Formula	Symmetry	System	Functional	Remark	Result
Pb3CdSe4 (lead cadmium selenide)	C2/m, #12	-1.5% biaxial strain in the (100) plane	r²SCAN	-	CBM effective mass 0.22 mₑ
RuCoNiSi6 (ruthenium cobalt nickel silicide)	Imm2, #44	at 8 GPa	PET-OMat-S (machine-learned potential)	-	V/N 13 Å³ per atom
ordered Ta0.5Nb0.5P	P3m1, #156	-	LDA (VWN)	doubtful	DOS within ~0.2 eV of EF 0.408 states/eV per atom
TaPtS2Se2	C2/m	-	r2SCAN+rVV10	-	mass per unit volume 7.633 g cm⁻³; ⟨dNN⟩ 2.470 Å; a-axis length 13.21 Å; b-axis lattice constant 3.571 Å; lattice constant c 6.112 Å; ∠(a, c) of the conventional cell 115.5 degrees
Tl2SnSe3 (thallium tin selenide)	P-1, #2	-	PBEsol	-	hole effective mass mh* harmonically averaged over directions 0.333 mₑ
silver aluminum ditelluride (AgAlTe2)	I-42d, #122	+2.25% biaxial strain in the (001) plane, other dimensions held	SCAN	-	hole effective mass mh* harmonically averaged over directions 0.284 mₑ
KGdSn2O6 (potassium gadolinium tin oxide)	P4/mmm, #123	-	PBEsol	-	mass per unit volume 6.706 g cm⁻³; ⟨dNN⟩ 2.173 Å; a-axis length 4.019 Å; lattice constant c 8.121 Å; average Gd-site bond length (12 nearest neighbors) 2.702 Å
chalcopyrite CuGaTe2	I-42d	-1.6% biaxial strain in the (001) plane	PW91	-	V/N 28 Å³ per atom